Computed values

DFT-r2SCAN gives Ba2ZnSn3 [Fmmm] a ħω_p of 2.97 eV, a square root of the mean-square Fermi velocity of 5.04 ×10⁵ m/s, a ρ·λ of 31.6 ×10⁻¹⁶ Ω m², a lowest Drude plasma frequency of 1.28 eV, a maximum plasma frequency of 3.79 eV and a ρ × λ (best axis) of 20.3 ×10⁻¹⁶ Ω m².
DFT-r2SCAN gives DyCu4Al8 [I4/mmm] a ħω_p of 4.44 eV, a square root of the mean-square Fermi velocity of 6.77 ×10⁵ m/s, a ρ·λ of 17.6 ×10⁻¹⁶ Ω m², a lowest Drude plasma frequency of 4.38 eV, a maximum plasma frequency of 4.56 eV and a ρ × λ (best axis) of 16.6 ×10⁻¹⁶ Ω m².
DFT-r2SCAN predicts that Zr2Cu [No. 139] has a ħω_p of 3.79 eV, a square root of the mean-square Fermi velocity of 4.46 ×10⁵ m/s, a ρ·λ of 16.1 ×10⁻¹⁶ Ω m², a lowest Drude plasma frequency of 3.43 eV, a maximum plasma frequency of 3.96 eV and a ρ × λ (best axis) of 14.2 ×10⁻¹⁶ Ω m².
DFT-r2SCAN predicts that LaMn2GeC [No. 63] has a ħω_p of 2.15 eV, a square root of the mean-square Fermi velocity of 2.48 ×10⁵ m/s, a ρ·λ of 29.2 ×10⁻¹⁶ Ω m², a lowest Drude plasma frequency of 0.76 eV, a maximum plasma frequency of 2.59 eV and a ρ × λ (best axis) of 19.1 ×10⁻¹⁶ Ω m².